RbTlFeCrVO5(PO4) (space group #62) | r2SCAN+U (remark: the magnetic order is undecided) | largest site-resolved magnetic moment 3.89 Bohr magnetons | μ_0M_s 0.11 T | FM stabilisation energy against the most favourable competing order -40 meV per magnetic atom